Calculated properties

formula & symmetry & system & functional & remark & energy of formation [eV] \\
\hline
tetragonal Zn4SSe2Te & I-4 & neutral Se-on-S antisite, 32-site supercell, all Δμ = 0 relative to the elemental phases & SCAN+rVV10 & doubtful: it includes the strain energy of another functional's geometry & 0.31 \\